With N12, we obtain for a P atom occupying a Te lattice site (P_Te) (site 1 of 3) in ordered HgSe0.5Te0.5 (space group P3m1, no. 156) (substituted fraction x = 1/9) a ΔE_sub of 1.01 eV.

Calculations on a Si atom occupying a Sb lattice site (Si_Sb) in Hf2CSb (space group R-3m, no. 166) (substituted fraction x = 1/7) with DFT-r2SCAN yield a ΔE_sub of 0.36 eV.

Calculations on a Mo atom occupying a Cd lattice site (Mo_Cd) in cadmium indate (CdIn2O4) (space group I41/amd, no. 141) (substituted fraction x = 1/4) with DFT-PBEsol yield a ΔE_sub of 2.02 eV.

Calculations on a Pb atom occupying a Sb lattice site (Pb_Sb) in LiCu2SbSe4 (space group I-42m, no. 121) (substituted fraction x = 1/4) with BEEF-vdW (remark: doubtful: it includes the strain energy of another functional's geometry) yield a ΔE_sub of 0.02 eV.

Calculations on a Ti atom occupying a Sc lattice site (Ti_Sc) in CrB-type scandium monosilicide (substituted fraction x = 1/14) with MACE-MPA-0 (machine-learned potential) yield a ΔE_sub of 0.51 eV.

With DFT-HSE06, we obtain for a Pb atom occupying an In lattice site (Pb_In) in Pd6InSb (space group P-6m2, no. 187) (substituted fraction x = 1/6) a ΔE_sub of 0.83 eV.

Calculations on a F atom occupying a N lattice site (F_N) in Al6C3N2 (space group R-3m, no. 166) (substituted fraction x = 1/8) with BLYP (remark: doubtful: it includes the strain energy of another functional's geometry) yield a ΔE_sub of 0.09 eV.

Calculations on Bi substituting for Ge (site 1 of 3) in Ba2MgAu3Ge4 (space group P-4m2) (1 in 16) with DFT-PBEsol yield a ΔE_sub of 0.41 eV.

With DFT-PBEsol, we obtain for a Nb atom occupying a Hf lattice site (Nb_Hf) in Hf4InSn (space group P4/mcc, no. 124) (substituted fraction x = 1/16) a ΔE_sub of 0.36 eV.

With DFT-HSE06, we obtain for Ga substituting for Si in La3CuSiS7 (space group P63) (1 in 4) a ΔE_sub of 1.68 eV.

Calculations on a C atom occupying a P lattice site (C_P) in Sc8P3S4O (space group R-3m, no. 166) (substituted fraction x = 1/6) with MACE-MPA-0 (machine-learned potential) yield a ΔE_sub of 1.35 eV.

Calculations on Ga substituting for Nb in LiNbO2 (space group P63/mmc) (1 in 8) with DFT (LDA) yield a ΔE_sub of 5.02 eV.

Calculations on a Zn atom occupying a Si lattice site (Zn_Si) in Sc4SiAsS2 (space group P2/m, no. 10) (substituted fraction x = 1/4) with TM (remark: doubtful: it includes the strain energy of another functional's geometry) yield a ΔE_sub of 1.58 eV.

Calculations on a Cu atom occupying a Si lattice site (Cu_Si) in Mn2Ni3Si (space group P63/mmc, no. 194) (substituted fraction x = 1/6) with DFT-PBEsol yield a ΔE_sub of 2.22 eV.

With r2SCAN+rVV10, we obtain for Hg substituting for In in CuAu-ordered CuInS2 (space group P-4m2) (1 in 8) a ΔE_sub of 1.48 eV.

With DFT (LDA), we obtain for O substituting for F (next to 1 Ga) in MgAg2GaF7 (space group Imma) (1 in 28) (remark: doubtful: it includes the strain energy of another functional's geometry) a ΔE_sub of 1.98 eV.

With DFT-PBEsol, we obtain for an In atom occupying a Mg lattice site (In_Mg) in ordered Mg0.25Cd0.5Zn0.25Te (space group P1, no. 1) (substituted fraction x = 1/4) a ΔE_sub of 1.83 eV.

Calculations on a Te atom occupying an As lattice site (Te_As) (site 1 of 2) in Al7P5As2 (space group R3m, no. 160) (substituted fraction x = 1/8) with DFT (LDA) (remark: doubtful: it includes the strain energy of another functional's geometry) yield a ΔE_sub of 1.08 eV.

Calculations on a Ta atom occupying a Ca lattice site (Ta_Ca) in CaIrB (space group C2/m, no. 12) (substituted fraction x = 1/12) with GAM (remark: doubtful: it includes the strain energy of another functional's geometry) yield a ΔE_sub of 2.36 eV.

With DFT-HSE06, we obtain for a Ti atom occupying a Zr lattice site (Ti_Zr) in Sc2ZrS3 (space group P63/mmc, no. 194) (substituted fraction x = 1/6) (remark: doubtful: the cells may differ in a second way, such as a distortion that only some of them made, so their differences needn't come from the stated change) a ΔE_sub of 0.76 eV.

Calculations on a Si atom occupying a Ga lattice site (Si_Ga) (site 2 of 3) in Ga6SbAs5 (space group P31m, no. 157) (substituted fraction x = 1/18) with DFT-r2SCAN (remark: doubtful) yield a ΔE_sub of 1.55 eV.

Calculations on Zn substituting for Al (next to 2 Al, 4 B and 8 Fe) in Fe4Al3B2 (space group P4/mmm) (1 in 12) with DFT-r2SCAN yield a ΔE_sub of 1.65 eV.

With SevenNet-l3i5 (machine-learned potential), we obtain for a N atom occupying an O lattice site (N_O) in lanthanum yttrium oxide (LaYO3) (space group P-6m2, no. 187) (substituted fraction x = 1/18) a ΔE_sub of 5.14 eV.

Calculations on a Pb atom occupying a Ge lattice site (Pb_Ge) (site 2 of 13) in ordered Ge6.5Si0.5C (space group P1, no. 1) (substituted fraction x = 1/26) with PET-OMAD-S (machine-learned potential) yield a ΔE_sub of 0.56 eV.

Calculations on a Bi atom occupying a Ge lattice site (Bi_Ge) in ordered Si0.5Ge0.25Sn0.25 (space group P-3m1, no. 164) (substituted fraction x = 1/8) with DFT-r2SCAN yield a ΔE_sub of 1.24 eV.

With DFT-HSE06, we obtain for a Pb atom occupying a Sb lattice site (Pb_Sb) in CoZnSb (space group F-43m, no. 216) (substituted fraction x = 1/8) (remark: doubtful: it includes the strain energy of another functional's geometry) a ΔE_sub of 1.17 eV.

With PET-MAD-S 1.6 (machine-learned potential), we obtain for a Na atom occupying a Sr lattice site (Na_Sr) (next to 4 P and 3 Pt) in Sr4Pt3P (space group Pmm2, no. 25) (substituted fraction x = 1/16) a ΔE_sub of 1.17 eV.

Calculations on an Ag atom occupying a Pd lattice site (Ag_Pd) (site 2 of 3) in SrPd12 (space group Immm, no. 71) (substituted fraction x = 1/24) with DFT-HSE06 yield a ΔE_sub of -0.37 eV.

With MACE-MPA-0 (machine-learned potential), we obtain for a Zn atom occupying an In lattice site (Zn_In) (site 2 of 4) in ordered In0.5Ga0.5N (space group Cm, no. 8) (substituted fraction x = 1/8) a ΔE_sub of 0.22 eV.

With PET-MAD-S 1.6 (machine-learned potential), we obtain for an In atom occupying a vanadium lattice site (In_V) in CV2 (space group P-3m1, no. 164) (substituted fraction x = 1/18) a ΔE_sub of 3.42 eV.

With DFT-r2SCAN, we obtain for Fe substituting for Mn in SrMnNiAs2 (space group I-4m2) (1 in 5) a ΔE_sub of 0.60 eV.

Calculations on a Fe atom occupying a vanadium lattice site (Fe_V) (site 1 of 2) in V5RuGa2 (space group P-4m2, no. 115) (substituted fraction x = 1/20) with PET-OMat-S (machine-learned potential) yield a ΔE_sub of 0.44 eV.